Zr3Sb (110) surface [No. 86] by DFT-r2SCAN → WF 3.43 eV
Ba3AgRu2O9 [No. 194] by DFT-r2SCAN → cell volume per atom 14.7 Å^3/atom
LiCrF6 [No. 2] by r²SCAN+U+rVV10 → crystallographic density D_x 2.76 g/cm³, decomposition energy ΔE_d (compound minus competing phases) 28 meV per atom
Nb15Mn16Be (111) surface [No. 225], spin polarization neglected by DFT-r2SCAN → surface formation energy 3.19 J m⁻²
CaNiPd4Zn4 [No. 83] by DFT-r2SCAN → shear modulus 42 GPa, Young's modulus E 112 GPa
Nb2O5 [P41212] by DFT-HSE06 → calculated band gap 3.63 eV; vs measured: Nb2O5 (phase not stated): band gap = 3.4 eV (n-type)
thallium bismuth disulfide (100) surface [No. 227] by the study of adsorption in HSE06+D4 (starting from r²SCAN's structures) → O adsorption energy (HSE06+D4) 1.96 eV, S adsorption energy (HSE06+D4) 0.64 eV, E_ads(O) − E_ads(S) (HSE06+D4) 1.32 eV
RbAlSe2 [C2/c] by r²SCAN+rVV10 → net magnetization 0.00 μ_B/atom
TiWO4 [P21/c] by DFT-HSE06 → calculated band gap 0.35 eV
manganous oxide [No. 119] by r²SCAN+U → calculated lowest direct bandgap 1.07 eV
Co5Ni7ZnSi12 [Pmm2] by DFT-r2SCAN → net magnetization 0.07 μ_B/atom
HgCd5Te2Se4 [No. 5] by r²SCAN+rVV10 → formation energy per atom -0.56 eV atom⁻¹
BaBe2As2 [I4/mmm] by r²SCAN+rVV10 → formation energy per atom -0.80 eV atom⁻¹
Y3Ni2RhAs3 [No. 63], neutral V_Y defect by DFT-r2SCAN → M_tot(with vacancy) − M_tot(pristine) 0.00 Bohr magnetons
Y5Ni9Ga3 [No. 156] by DFT-r2SCAN → net magnetization 0.00 μ_B/atom
Hf5NbC6 (10-14) surface [No. 164] by RPBE → H adsorption energy (RPBE) -0.38 eV